Computed values

| Crystal | Case | Functional | Remark | Shortest interatomic distance from the C atom to a bonded neighbor, Mo [Å] | Charge state of the C atom by Bader charge partitioning [e] |
|---|---|---|---|---|---|
| interstitial C in a stack of a-SiO2 between Mo(110) electrodes, O-enriched by 1.8 per nm² | in the electrode's outer plane at interface 1, 8.9×10¹³ per cm² | r2SCAN meta-GGA | one site in one model | 1.96 | -1.43 |